First-principles data

CuAuSn (space group I4/mmm) was studied in DFT-r2SCAN, where its absorption of a small sphere in water (400 to 700 nm) equals 14 μm²/μm³ and its absorption of a small sphere in water (700 to 1350 nm) equals 2.1 μm²/μm³.

CuAsSe (space group No. 62) was studied in DFT-r2SCAN, where its absorption of a small sphere in water (400 to 700 nm) equals 11 μm²/μm³ and its absorption of a small sphere in water (700 to 1350 nm) equals 4.3 μm²/μm³.

Within DFT-r2SCAN, Y4P3S (space group I4/mmm) is found to have an absorption of a small sphere in water (400 to 700 nm) of 10 μm²/μm³ and an absorption of a small sphere in water (700 to 1350 nm) of 15 μm²/μm³.

Within DFT-r2SCAN, Sr2YAu2 (space group P4/mbm) is found to have an absorption of a small sphere in water (400 to 700 nm) of 39 μm²/μm³ and an absorption of a small sphere in water (700 to 1350 nm) of 5.1 μm²/μm³.

Within DFT-r2SCAN, CaAu2Bi (space group Amm2) is found to have an absorption of a small sphere in water (400 to 700 nm) of 19 μm²/μm³ and an absorption of a small sphere in water (700 to 1350 nm) of 5.5 μm²/μm³.

Hf2ZrCoCu2Al3 (space group No. 38) was studied in DFT-r2SCAN, where its absorption of a small sphere in water (400 to 700 nm) equals 14 μm²/μm³ and its absorption of a small sphere in water (700 to 1350 nm) equals 5.2 μm²/μm³.

YRhBi (space group F-43m) was studied in DFT-r2SCAN, where its absorption of a small sphere in water (400 to 700 nm) equals 12 μm²/μm³ and its absorption of a small sphere in water (700 to 1350 nm) equals 12 μm²/μm³.

Within DFT-r2SCAN, La3InO3 (space group C2/m) is found to have an absorption of a small sphere in water (400 to 700 nm) of 23 μm²/μm³ and an absorption of a small sphere in water (700 to 1350 nm) of 8.4 μm²/μm³.

Within DFT-r2SCAN, Cu2Au (space group No. 139) is found to have an absorption of a small sphere in water (400 to 700 nm) of 29 μm²/μm³ and an absorption of a small sphere in water (700 to 1350 nm) of 1.6 μm²/μm³.

Pd8Bi2As (space group P4/mmm) was studied in DFT-r2SCAN, where its absorption of a small sphere in water (400 to 700 nm) equals 15 μm²/μm³ and its absorption of a small sphere in water (700 to 1350 nm) equals 4.0 μm²/μm³.

Within DFT-r2SCAN, NbPdSn (space group No. 194) is found to have an absorption of a small sphere in water (400 to 700 nm) of 13 μm²/μm³ and an absorption of a small sphere in water (700 to 1350 nm) of 5.8 μm²/μm³.

SrIr2Si2 (space group No. 129) was studied in DFT-r2SCAN, where its absorption of a small sphere in water (400 to 700 nm) equals 20 μm²/μm³ and its absorption of a small sphere in water (700 to 1350 nm) equals 5.9 μm²/μm³.

Within DFT-r2SCAN, Y3Mg3CuAg2 (space group No. 189) is found to have an absorption of a small sphere in water (400 to 700 nm) of 26 μm²/μm³ and an absorption of a small sphere in water (700 to 1350 nm) of 5.3 μm²/μm³.

Nb4AuIn (space group No. 65) was studied in DFT-r2SCAN, where its absorption of a small sphere in water (400 to 700 nm) equals 12 μm²/μm³ and its absorption of a small sphere in water (700 to 1350 nm) equals 4.2 μm²/μm³.

Ba4Zn3Ge5 (space group No. 187) was studied in DFT-r2SCAN, where its absorption of a small sphere in water (400 to 700 nm) equals 15 μm²/μm³ and its absorption of a small sphere in water (700 to 1350 nm) equals 5.6 μm²/μm³.

Ac2Ni2Br (space group No. 166) was studied in r2SCAN+rVV10, where its absorption of a small sphere in water (400 to 700 nm) equals 20 μm²/μm³ and its absorption of a small sphere in water (700 to 1350 nm) equals 6.7 μm²/μm³.